## V5S4 (space group I4/m), (101) surface, 11.8 Å film
r2SCAN results
average nearest-neighbor distance: 2.317 Å
slab thickness d between the centres of the outermost atoms: 10.66 Å
minimum atomic pair distance r_min: 2.207 Å

## LiTiNO (space group Pmmn)
r2SCAN results
cell length a: 2.962 Å
b: 4.058 Å
c lattice constant: 6.041 Å

## Sr4Hf3TiO11 (space group Pm)
SevenNet-0 (machine-learned potential) results
volume per atom: 14.4 Å³ per atom

## Sr2PdCuAs2 (space group P-6m2), Ba(Sr) defect, 1 in 8
r2SCAN results
ΔE_sub: 0.18 eV

## In3Ga2Sn2 (100) surface (space group C2/m), 10.2 Å film
HSE06 results
remark: doubtful
work function Φ: 4.00 eV

## Ta3W4Cr (space group P4/mmm)
HISS results
density of states within about 0.4 eV of the Fermi energy: 0.478 states/eV per atom

## Nb6WPt (space group I4/mmm), Pt(W)× defect, 32-atom cell, from the pure elements
PBEsol results
defect formation energy: -1.08 eV

## Hf2Zr2C3 (001) surface (space group P-1), 11.2 Å film
PBEsol results
surface energy γ: 2.20 J/m²

## Zr6AlO (11-20) surface (space group R-3), 8.4 Å film
r2SCAN results
density of states within about 0.2 eV of the Fermi energy: 1.055 states/eV per atom

## Sc3Ta2NbC6, (010) film, about 14 Å thick ({11-20} on the underlying hexagonal axes), with Zr for the outermost Sc
HISS results
theoretical band-gap energy: 0.00 eV

## Ti3GaO (space group Cmcm)
r2SCAN results
volume per atom: 13.5 Å³ per atom

## CoSn2, (100)-cut slab, about 13 Å thick
HSE06 results
density of states within about 0.2 eV of the Fermi energy: 0.459 states/eV per atom

## Ti3In2 (space group R-3m), (10-11) surface, 7.8 Å film
r2SCAN results
remark: doubtful
work function Φ: 4.19 eV

## Zr10Ga3Sb3 (space group P-62m)
r2SCAN results
cell length a: 8.319 Å
c lattice constant: 5.706 Å

## SnP2O6F2 (space group P-3)
SevenNet-l3i5+D3(BJ) (machine-learned potential) results
c44: 15.94 GPa
Poisson's ratio (Hill): 0.139

## RbO2F2 (space group C2/m), (010) surface, 8.8 Å film
PBEsol results
E_vac − E_CBM: 5.28 eV

## NaCl-type NpTe
HISS results
largest on-site spin moment: 3.788 Bohr magnetons

## CoCuAl (space group F-43m), Ni(Cu) defect, 1 in 16
PBEsol results
remark: doubtful: the cells may be in different spin or electronic states, so their differences needn't come from the stated change
ΔE_sub: -0.51 eV

## Sr2FeTaO6 (010) surface (space group P21/c), 11.2 Å film
r2SCAN+rVV10 results
remark: not the ground state
E_vac − E_CBM: 4.13 eV

## MgLaPt (space group P31m), neutral C interstitial, 27-atom cell, from the pure elements
PET-OMAD-S (machine-learned potential) results
defect formation energy: 1.26 eV

## Cd3Zn4Te7 (space group R3m), neutral Te vacancy (site 6 of 7), 42-atom cell, from the pure elements
r2SCAN+SOC results
remark: doubtful: it includes the strain energy of another functional's geometry
defect formation energy: 2.64 eV

## ScGe (space group Pnma)
LDA results
density of states within about 0.4 eV of the Fermi energy: 0.516 states/eV per atom

## TiPdGe (space group F-43m), V(Ti)× defect, 48-atom cell, from the pure elements
PBEsol results
remark: doubtful
defect formation energy: 3.91 eV

## dhcp Al, V(Al)× defect (site 2 of 2), 36-atom cell
r2SCAN results
average displacement of first-nearest-neighbor atoms away from the defect site: -0.026 Å
maximum displacement of a host atom from its unrelaxed position: 0.041 Å

## TeSe2 (space group C2/m)
PET-MAD-S 1.6+D3(BJ) (machine-learned potential) results
volume per atom: 28.4 Å³ per atom

## Zn2CdHg2Se2Te3 (space group P1)
HSE06 results
theoretical band-gap energy: 0.92 eV

## K3H2GeNO3 (space group P-1), Ga substituting for Ge, 1 in 4
HSE06 results
theoretical maximum bandgap in the neighbourhood of the Fermi energy: 2.546 eV
theoretical energy separation between the highest filled and lowest empty states: 2.141 eV
net spin magnetic moment per cell: 1 Bohr magnetons
largest on-site spin moment: 0.476 Bohr magnetons

## NiSn6Bi (110) surface (space group C2/m), 17.1 Å film
PBEsol results
surface energy γ: 0.58 J/m²

## SrPdSb (11-20) surface (space group P63/mmc), 6.7 Å film
HISS results
theoretical band-gap energy: 0.00 eV

## α-TiAu, Pd(Au) defect, 1 in 16
HSE06 results
ΔE_sub: -0.41 eV

## BaBi2O4 (space group R-3m)
HSE06+D3 results
cell length a: 4.010 Å
c lattice constant: 31.01 Å
density: 7.144 g/cm^3
average nearest-neighbor distance: 2.188 Å
average interlayer distance d: 10.34 Å

## SrRuCoAs2 (space group I-4m2)
r2SCAN+SOC results
density of states within about 0.4 eV of the Fermi energy: 0.415 states/eV per atom